Simulation summary

Calculations on Ru on the P site (Ru_{P}) in Ag3 P1 Se4 (Pmn21, No. 31) (1 in every 4 substituted) with TASK yield a net spin moment of the cell of 1 μB and a largest spin moment on one atom of 0.482 μB.
With r2SCAN+rVV10, we obtain for Li substituting for Ga in wolframite-type GaTaO4 (P2/c) (1 in 4) a net spin moment of the cell of 2 μB and a largest spin moment on one atom of 0.348 μB.